{"compound": "intermetallic HfV2AlIn3", "space_group": "Fmm2, orthorhombic", "method": "r2SCAN", "mean bond length at the Al site for 9-fold coordination [Å]": 2.780}